First-principles data

- reaction ScBr<sub>3</sub>(g) + 5/2 SiH<sub>3</sub>Cl(g) → ScSi(s) + 3/2 SiBr<sub>2</sub>(g) + 5/2 H<sub>2</sub>(g) + 5/2 HCl(g), per ScBr<sub>3</sub> consumed: RPBE//rev-vdW-DF2 (remark: this method missed its lab check, putting depositions too far uphill) electronic energy of reaction 4.35 eV, Gibbs reaction energy at 200 °C, all gases at 1 bar each 2.59 eV, Gibbs reaction energy at 300 °C, all gases at 1 bar each 2.26 eV, Gibbs reaction energy at 400 °C, all gases at 1 bar each 1.92 eV